DFT results

Formula, Case, Functional, Remark, "Median log10 gas permeability over 5 cells (mol·m⁻¹·s⁻¹·Pa⁻¹, dilute limit, 25 °C)"
"amorphous SiO2 of ordinary density, built by bond switching", one CO2 molecule, transition-state theory on rev-vdW-DF2 on r2SCAN+rVV10 geometries, not checked against measurements; the glass is a bond-switching model; may hold only below about 10^4 Pa; uncertain by an order of magnitude or more; a real film may be far more permeable, -30.0